Computed values

Co-Pt-Cu compound CoPt2Cu (space group R3m); AM05; magnetization M: 0.56 Bohr magnetons per atom
calcium cobalt antimonide CaCoSb2 (space group P4/nmm); HISS; magnetization M: 0.46 Bohr magnetons per atom
chromium gallium antimonide CrGa2Sb2 (space group Ibam), (010) surface plane, 11.7 Å thick; r2SCAN; magnetization M: 0.41 Bohr magnetons per atom
GdPdSb, (10-10) film, about 8 Å thick; LDA+U; magnetization M: 2.35 Bohr magnetons per atom
sodium nickel oxide (100) surface (space group Pmmn), 8.4 Å thick; HSE12; magnetization M: 0.42 Bohr magnetons per atom
TaNb2Co9, (0001) film, about 12 Å thick (on the ordered crystal's own axes), with Al for the outermost Co; r2SCAN; magnetization M: 0.25 Bohr magnetons per atom
Pu-Zn compound PuZn2 (space group Fd-3m); PBEsol; magnetization M: 1.80 Bohr magnetons per atom
zinc vanadium oxide ZnVO3 (space group Pnma), (001) surface plane, 7.5 Å thick; HSEsol; magnetization M: 0.20 Bohr magnetons per atom
BaFeNa2O8V2 (space group P-3m1); MGGAC; magnetization M: 0.29 Bohr magnetons per atom
TiCo2Sn (space group P4/mmm), (110) surface, 4.3 Å film; PBEsol; magnetization M: 0.00 Bohr magnetons per atom
nickel (110) surface, 7.3 Å thick; r2SCAN; magnetization M: 0.74 Bohr magnetons per atom
chromium palladium arsenide CrPdAs (space group Pnma); PBEsol+SOC; magnetization M: 1.00 Bohr magnetons per atom